Calculated properties

surface reaction CH3C(CH)N(ads) + O(ads) → CH3C(C)N(ads) + OH(ads) on Mo(321); rev-vdW-DF2; TS C···H distance (bond cleavage): 1.52 Å; d<sub>TS</sub>(H-O), forming bond: 1.18 Å; ν‡ (magnitude of the imaginary frequency, fixed slab): 1310 cm⁻¹; net Bader charge on the adsorbate in the activated complex: -2.34 e; zero-point energy correction to the forward activation energy: -0.15 eV
cyclo[CH(O)CH<sub>2</sub>CH<sub>2</sub>CHCHCH<sub>2</sub>CH<sub>2</sub>CH]* + O* → cyclo[CCH<sub>2</sub>CH<sub>2</sub>CH(O)CHCH<sub>2</sub>CH<sub>2</sub>CH]* + OH* on Rh(211); rev-vdW-DF2; TS C···H distance (bond cleavage): 1.41 Å; d<sub>TS</sub>(H-O), forming bond: 1.25 Å; ν‡ (magnitude of the imaginary frequency, fixed slab): 1622 cm⁻¹; net Bader charge on the adsorbate in the activated complex: -1.08 e; zero-point energy correction to the forward activation energy: -0.18 eV
loss of one H atom from adsorbed C<sub>2</sub>H<sub>2</sub> to the Ir(211) surface, leaving CHC* and H*; rev-vdW-DF2; TS C···H distance (bond cleavage): 1.50 Å; ν‡ (magnitude of the imaginary frequency, fixed slab): 779 cm⁻¹; net Bader charge on the adsorbate in the activated complex: -0.47 e; zero-point energy correction to the forward activation energy: -0.16 eV
the reaction cyclo[CH2CH2CHCHCH]* → CpH* + H* on Ru(0001); rev-vdW-DF2; TS C···H distance (bond cleavage): 1.41 Å; ν‡ (magnitude of the imaginary frequency, fixed slab): 620 cm⁻¹; net Bader charge on the adsorbate in the activated complex: -0.31 e; zero-point energy correction to the forward activation energy: -0.11 eV
loss of one H atom from adsorbed CH<sub>3</sub>CH<sub>2</sub>CH<sub>2</sub> to the Cu(111) surface, leaving CH<sub>3</sub>CHCH<sub>2</sub>* and H*; rev-vdW-DF2; TS C···H distance (bond cleavage): 1.55 Å; ν‡ (magnitude of the imaginary frequency, fixed slab): 967 cm⁻¹; net Bader charge on the adsorbate in the activated complex: -0.22 e; zero-point energy correction to the forward activation energy: -0.15 eV
reaction Ni(CH3CH(CH2)CH3)(tmeda)Cl* → Ni(CH3C(CH2)CH3)(tmeda)Cl* + H* on Al/Ni-terminated NiAl(110), tmeda: tetramethylethylenediamine; rev-vdW-DF2; TS C···H distance (bond cleavage): 1.96 Å; ν‡ (magnitude of the imaginary frequency, fixed slab): 219 cm⁻¹; net Bader charge on the adsorbate in the activated complex: -0.18 e; zero-point energy correction to the forward activation energy: -0.25 eV
surface reaction cyclo[CH<sub>2</sub>CH<sub>2</sub>CHCHCH](ads) → CpH(ads) + H(ads) on Al<sub>3</sub>Ti(110) with Al termination; rev-vdW-DF2; TS C···H distance (bond cleavage): 1.71 Å; ν‡ (magnitude of the imaginary frequency, fixed slab): 889 cm⁻¹; net Bader charge on the adsorbate in the activated complex: -0.96 e; zero-point energy correction to the forward activation energy: -0.19 eV
elementary step CH<sub>3</sub>CCH<sub>2</sub>* + * → CH<sub>3</sub>CCH* + H* on θ-CuAl<sub>2</sub>(001) with Al termination; rev-vdW-DF2; TS C···H distance (bond cleavage): 1.76 Å; ν‡ (magnitude of the imaginary frequency, fixed slab): 669 cm⁻¹; net Bader charge on the adsorbate in the activated complex: -2.24 e; zero-point energy correction to the forward activation energy: -0.16 eV
reaction Ru(C6H6)* → Ru(cyclo[CCHCHCHCHCH])* + H* on Al-terminated RuAl(100); rev-vdW-DF2; TS C···H distance (bond cleavage): 1.75 Å; ν‡ (magnitude of the imaginary frequency, fixed slab): 1208 cm⁻¹; net Bader charge on the adsorbate in the activated complex: -2.33 e; zero-point energy correction to the forward activation energy: -0.23 eV
step in which adsorbed CH<sub>3</sub>N(C)CH<sub>2</sub>CNCH<sub>3</sub> and adsorbed O react to give adsorbed CH<sub>3</sub>N(C)CH<sub>2</sub>CNCH<sub>2</sub> and adsorbed OH on Ni(111); rev-vdW-DF2; TS C···H distance (bond cleavage): 1.60 Å; d<sub>TS</sub>(H-O), forming bond: 1.11 Å; ν‡ (magnitude of the imaginary frequency, fixed slab): 797 cm⁻¹; net Bader charge on the adsorbate in the activated complex: -1.36 e; zero-point energy correction to the forward activation energy: -0.16 eV
dissociation of adsorbed CHNH into adsorbed CNH and an adsorbed H atom on Si-terminated MnP-type RhSi(011) (axes b < a < c); rev-vdW-DF2; TS C···H distance (bond cleavage): 1.72 Å; ν‡ (magnitude of the imaginary frequency, fixed slab): 710 cm⁻¹; net Bader charge on the adsorbate in the activated complex: -0.70 e; zero-point energy correction to the forward activation energy: -0.16 eV
dissociation of adsorbed CH<sub>3</sub>NC(CH<sub>3</sub>)NCH<sub>2</sub> into adsorbed CH<sub>2</sub>NC(CH<sub>3</sub>)NCH<sub>2</sub> and an adsorbed H atom on Ni-terminated δ-Ni<sub>2</sub>Si(100) (axes b < a < c); rev-vdW-DF2; TS C···H distance (bond cleavage): 1.60 Å; ν‡ (magnitude of the imaginary frequency, fixed slab): 968 cm⁻¹; net Bader charge on the adsorbate in the activated complex: -0.94 e; zero-point energy correction to the forward activation energy: -0.16 eV